Simulation summary

crystal	case	method	average length of the stretching bonds [Å]	Cartesian harmonic force constant k coupling the two atoms along their bond [eV/Å²]
(101) surface of α-cristobalite SiO2 with 4.9 Q³ silanols/nm²	band of the Hf-O stretch of OH bonded to Hf (one mode per cell) at the reacting site before the step O-HfCl2(OH)* + H2O → O-HfCl(OH)2* + HCl (earlier: HfCl4 binds at O-H and loses Cl as HCl, then H2O replaces the grafted group's Cl with OH, releasing HCl), 1.6 nm² cell	r2SCAN+rVV10	1.992	16.7